Computed values

hafnium vanadium titanium oxide (HfVTi$_{2}$O$_{8}$) [Cmmm]
functional: TPSS
remark: doubtful
density of states within about 0.4 eV of the Fermi level: 0.295 states/eV per atom